Within rev-vdW-DF2, CHC* on C-precovered Ir(111), 3.9 C nm⁻² (1.03 nm² of surface per periodic cell) (remark: the layer rearranges into a higher form than its reference, and a lower one may exist; the search may have missed a lower arrangement of the layer) is found to have a d_min(C–Ir), adsorbate C to surface Ir of 1.91 angstrom, a d(C–C) in the adsorbate of 1.34 angstrom and a C-H bond length of the adsorbed species of 1.08 angstrom.